MgF2 (101) (P42/mnm)/BaCO3 (100) (Pnma) stack
functional: r²SCAN+rVV10 with HSE06 band edges
E_v(MgF2) - E_v(BaCO3): -2.73 eV
E_c(MgF2) - E_c(BaCO3): 0.64 eV

TbNiSb (110) (F-43m)/YF3 (010) (Pnma) stack
functional: r²SCAN+rVV10 with HSE06 band edges
remark: 4f levels left out
E_v(TbNiSb) - E_v(YF3): 7.66 eV
E_c(TbNiSb) - E_c(YF3): -2.21 eV